Computed values

K2PtIn2O6 (space group C2/m, No. 12) by r²SCAN → energy separation between the two highest valence bands 0.05 eV
C6H2N6O2 (space group P21/c) by r²SCAN+rVV10 → energy separation between the two highest valence bands 0.00 eV
Cs3Y2I9 (space group P63/mmc, No. 194) by r²SCAN+rVV10 → energy separation between the two highest valence bands 0.00 eV
Tl3PmY2S6 (space group C2/m, No. 12) by r²SCAN+rVV10 → energy separation between the two highest valence bands 1.06 eV
BaZnAsH (space group P3m1, No. 156) by r²SCAN → energy separation between the two highest valence bands 0.00 eV
KAlB14 (space group Imma, No. 74) by r²SCAN → energy separation between the two highest valence bands 0.19 eV
Pb2GeBr6 (space group P-31m, No. 162) by r²SCAN+rVV10 → energy separation between the two highest valence bands 0.24 eV
Ag2Mo2O7 (space group P-1) by r²SCAN → energy separation between the two highest valence bands 0.03 eV
Ti2Fe3As2 (space group R3m) by r²SCAN → energy separation between the two highest valence bands 0.00 eV
La2Be2SiO7 (space group P-421m, No. 113) by r²SCAN → energy separation between the two highest valence bands 0.17 eV
Cs2K2B10O17 (space group C2/c, No. 15) by r²SCAN → energy separation between the two highest valence bands 0.02 eV
C7H7N3O6 (space group P-1, No. 2) by r²SCAN+rVV10 → energy separation between the two highest valence bands 0.00 eV